Formula, Method, Remark, E_act vs. separately adsorbed reactants [eV]
reaction ZrCp2Cl2* + H* → ZrCpCl2* + CpH* on Al-terminated D023-ZrAl3(110), r²SCAN+rVV10//rev-vdW-DF2, "the same calculation in rev-vdW-DF2 missed its lab check; a lower path, on which other bonds change too, may exist; only an estimate, as no saddle converged", 1.73
the reaction CCHCH2CHC* + O* → CCHCHCHC* + OH* on Pt(111), r²SCAN+rVV10//rev-vdW-DF2, the same calculation in rev-vdW-DF2 missed its lab check; may include the slab's own magnetism, 1.68